{"compound": "β-Si3N4(0001) with 6.0 NH2 and 6.0 NH per nm²", "system": "band of the C-H stretch of CH3 bonded to O (mixed with the antisymmetric C-H stretch of CH3 bonded to O; one mode per cell) at the reacting site after the step N-H* + Hf(OMe)4 → N-Hf(OMe)3* + MeOH, 1.5 nm² cell", "method": "rev-vdW-DF2", "remark": "the product may have lower forms", "average interatomic distance in the bonds that stretch [Å]": 1.109}
{"compound": "HfO2(-111) (monoclinic, hydroxylated, terminal OH 2.3/nm², bridging OH 2.3/nm²)", "system": "band of the O-H stretch of weakly hydrogen-bonded OH bonded to Hf (the higher in wavenumber of 2 such; one mode per cell) at the reacting site after the step O-H* + HfI4 → O-HfI3* + HI, 1.3 nm² surface cell", "method": "DFT (PBEsol)", "remark": "the product may have lower forms", "average interatomic distance in the bonds that stretch [Å]": 0.975}
{"compound": "amorphous SiO2 with 4.1 OH per nm²", "system": "band of the Si-O stretch of OH bonded to Si (mixed with the motion of the slab's own bonds; 4 modes per cell) at the reacting site before the step O-H* + Hf(NEtMe)4 → O-Hf(NEtMe)3* + HNEtMe, 1.5 nm² cell", "method": "DFT (PBEsol)", "remark": "one small patch, and a learned potential made the glass", "average interatomic distance in the bonds that stretch [Å]": 1.630}
{"compound": "Co(0001) (clean)", "system": "band of the symmetric C-H stretch of CH3 bonded to C (one mode per cell) at the reacting site after the step EtSH → SEt* + H* (EtSH dissociates at a bond to H), 0.8 nm² surface cell", "method": "DFT (PBEsol)", "remark": "the product may have lower forms", "average interatomic distance in the bonds that stretch [Å]": 1.104}
{"compound": "otherwise H-terminated Ge(110)", "system": "band of the Ge-Si stretch of SiH3 bonded to Ge (one mode per cell) at the reacting site before the step SiH3* → SiH* + H2(g) (at two bonded surface atoms (Ge-SiH3 and Ge-H)), 1.4 nm² surface cell", "method": "r²SCAN+rVV10", "average interatomic distance in the bonds that stretch [Å]": 2.392, "Cartesian interatomic force constant along the bond [eV/Å²]": 8.0}
{"compound": "hydrogen-covered 2×1 silicon (001) surface", "system": "band of the Si-H stretch of SiH2 bonded to two Si (4 modes per cell) at the reacting site before the step H* + H* → H2(g) (with one atom from each of two neighbouring top atoms that aren't dimerised (SiH-H and SiH-H); each site atom also has an outer H), 2.4 nm² surface cell", "method": "DFT (PBEsol)", "average interatomic distance in the bonds that stretch [Å]": 1.505}
{"compound": "(10-10) face of AlN whose topmost Al atoms each carry one NH2 and whose topmost N atoms each carry one H", "system": "band of the symmetric N-H stretch of weakly hydrogen-bonded NH2 bonded to Al and Hf (one mode per cell) at the reacting site after the step N-H* + Hf(NMe2)4 → N-Hf(NMe2)3* + HNMe2, 0.9 nm² surface cell", "method": "r²SCAN+rVV10", "remark": "the product may have lower forms", "average interatomic distance in the bonds that stretch [Å]": 1.021, "hydrogen-bonding distance r(H···N) [Å]": 2.26}
{"compound": "hydroxylated α-Al2O3(0001) surface with 15.3 bridging OH groups per nm²", "system": "band of the O-H stretch of OH bonded to two Al (the higher in wavenumber of 2 such; 2 modes per cell) at the reacting site before the step O-H* + SiH2Cl2 → O-SiH2Cl* + HCl, 1.4 nm² surface cell", "method": "DFT (PBEsol)", "average interatomic distance in the bonds that stretch [Å]": 0.968}